Simulation summary

With r2SCAN+rVV10, we obtain for Ta_2 cluster on the bare buckled-dimer Si(100) surface in its p(2×2) cell (lowest flat-lying form) (remark: may include a change of the surface itself) a shortest Ta-Ta distance within the cluster of 2.47 Å, a shortest distance to a surface Si atom of 2.59 Å, a net Bader charge on the cluster of 1.60 e, a net Hirshfeld spin moment on the cluster of 0.0 μB and an adhesion energy against the free cluster frozen in this shape (positive if bound) of 9.79 eV. With r2SCAN+rVV10, we obtain for Ta5 cluster on Ru(0001) (lowest flat-lying form) a shortest Ta-Ta distance within the cluster of 2.73 Å, a shortest distance to a surface Ru atom of 2.37 Å, a net Bader charge on the cluster of 3.16 e, a net Hirshfeld spin moment on the cluster of 0.0 μB and an adhesion energy against the free cluster frozen in this shape (positive if bound) of 25.88 eV.